First-principles data

formula & space group & functional & result & lab value \\
\hline
RuTi$_3$Al$_4$ & P4/mmm & HSE & lowest optical phonon at the zone centre (negative if imaginary) 46.87 cm⁻¹ & - \\
Mg$_2$TiO$_4$ (magnesium orthotitanate) & P$\bar{3}$m1 & GGA-PBEsol & lowest optical phonon at the zone centre (negative if imaginary) 89.65 cm⁻¹; mean electronic relative permittivity 3.479; long-wavelength refractive index (mean over directions) 1.865; birefringence (extraordinary less ordinary index) 0.066 & Mg2TiO4 (cubic, Fd-3m): refractive index 1.959 (at 589 nm) \\